Formula & Symmetry & Case & Method & Remark & Result \\
\hline
ZnO(10-10)-supported Zn_3 (clean surface, wurtzite phase) & - & not reacted with the substrate & r2SCAN+rVV10 & this method missed its lab check; the flat form isn't level & energy difference between heaped or upright and flat-lying structures (former minus latter) 0.19 eV \\
zirconium disilicide & Cmcm & Y diffusion by exchange with a vacancy, substitutional on the Zr site, bound to V_Zr, lattice parameters c < a < b & PBEsol on r2SCAN geometries & the same calculation in r2SCAN missed its lab check & activation energy of diffusion at a fixed vacancy concentration 5.26 eV \\